First-principles data

N_O with added F near the a-SiO2/a-InGaZnO4 interface, 3.0 Å into the a-InGaZnO4 from interface 1 by hybrid DFT (HSE06) (remark: one site in one model; includes a wider rearrangement of the stack; not checked against measurements) → F binding energy at fixed charge state q = 0 (free-atom reference, positive = bound) 3.27 eV
•N≡Ga3 dangling bond with an added F, near the interface of Si3N4 on polar-face Al0.25Ga0.75N, in the Al0.25Ga0.75N, 1.0 Å away from interface 2 with Si3N4, nitrogen face (000-1) by HISS (remark: one site in one model; the site was built around H, so may be tight; a lower structure may be missing; the passivant doesn't stay bonded at the defect; the defect moves or rebonds away from this site; its depth differs with its charge; not checked against measurements) → F binding energy at fixed charge state q = -1 (free-atom reference, positive = bound) 2.43 eV, binding energy with respect to free atomic fluorine for a mid-gap Fermi level in Al0.25Ga0.75N (positive means favourable) 2.43 eV, E_bind(F) (isolated-atom reference, exothermic positive, E_F = E_CBM of Al0.25Ga0.75N) 4.50 eV
F-decorated O vacancy near the Al2O3 interface on the Ga-terminated GaAs(001) surface, 0.1 Å into the amorphous Al2O3 from interface 1, the upper cation-terminated (001) face of GaAs against Al2O3 by DFT (r2SCAN) (remark: one site in one model; not checked against measurements) → F binding energy at fixed charge state q = -1 (free-atom reference, positive = bound) 6.26 eV